Simulation summary

Compound, System, Method, Remark, Result
dissociation of gaseous TaF4(OH)⁺ into TaF3(OH) and F⁺, -, ωB97M-V//ωB97X-D3(BJ), not checked against measurements, dissociation energy (T = 0 K) 11.90 eV
CCHCO adsorbate on Mo(110), -, r2SCAN+rVV10//rev-vdW-DF2, the same calculation in rev-vdW-DF2 missed its lab check, "reaction energy to form it from the gases CH4, H2O and H2 2.78 eV"
Si(111):H (1 H per topmost Si), "ordered monolayer of the alkene C12H7F17 (Si-H* + R-CH=CH2 → Si-CH2CH2R*, R = 1H,1H,2H,2H-perfluorodecyl), 3.13 molecules per nm², 2 per cell", optB88-vdW on rev-vdW-DF2 geometries, not checked against measurements, reaction energy per molecule relative to the uncoated surface and gas-phase molecules (negative = favorable) -2.53 eV
"slab model of the orthorhombic Pca21 HfO2 (011) surface (free-standing, 12 cation layers)", "polar axis c, bare", r2SCAN+rVV10, not checked against measurements; it may have no barrier to the lower form; only metastable, average metal–oxygen bond distance for O bonded to 2 cations at the negatively poled surface 2.00 Å; average Bader charge of O bonded to 2 cations at the negative polar face -1.25 e; average metal–oxygen bond distance for O bonded to 3 cations at the negatively poled surface 2.10 Å; average Bader charge of O bonded to 3 cations at the negative polar face -1.31 e
gas-phase dissociation Htfac → CH3C(O)CHCCF3 + OH, parent molecule: trifluoroacetylacetone (enol), B2GP-PLYP-D3(BJ)//ωB97X-D3(BJ), not checked against measurements, dissociation energy at 0 K 5.14 eV
W(CH3)3 adsorbed on Si-terminated tetragonal WSi2(112), -, r2SCAN+rVV10//rev-vdW-DF2, "the same calculation in rev-vdW-DF2 missed its lab check; some starts fell apart, so it may be short-lived", "ΔEf (vs. W(s), CH4(g), H2(g)) 2.75 eV"
wurtzite-structure AlN with 41.7% of its cation sites occupied by Sc, "stress-free, one quasi-random Al28Sc20N48 cell, single domain", HSE06, "uncertain, as one strain is very soft", piezoelectric modulus d31 -14.0 pm/V; piezoelectric modulus d15 -1.9 pm/V
Si2N2O with an amorphous structure, "reaction Si-O + HCl → Si-Cl + H-O of one molecule with one Si-O bond, mean over 3 typical bonds", r2SCAN+rVV10, this method missed its lab check on reaction energies; a learned potential made the glass; many such bonds gave no path; at some sites the attacked bond doesn't fully break, energy of the product minus that of the free molecule plus the empty glass 1.42 eV